DFT results

r²SCAN+rVV10 run on PdPt3S8 (palladium platinum sulfide) (P-3m1) (remark: doubtful: it includes the strain energy of another functional's geometry) finished: energy of mixing from PdS2 and PtS2 in the P-3m1 structure = 0.732 meV/atom
RPA@r²SCAN run on PdPtS4 (palladium platinum sulfide) (P2/m) finished: energy of mixing from PdS2 and PtS2 in the P-3m1 structure = -5.529 meV/atom